{"formula": "Ca₅Ge₂As₆", "sg": "Pbam", "case": "(010) slab", "xc": "DFT (r2SCAN)", "surface energy [J/m2]": 0.70}
{"formula": "TiTbPH", "sg": "P4/nmm", "xc": "DFT (r2SCAN)", "density [g/cm³]": 6.58, "states at Fermi level [per eV per atom]": 0.347}
{"formula": "PtMgLa₂O₆", "sg": "P2₁/c", "xc": "DFT (r2SCAN)", "formation energy [eV/atom]": -2.75}
{"formula": "ZnHgS₂", "sg": "R3m", "xc": "HSE06+D3", "net magnetic moment [μB/atom]": 0.00}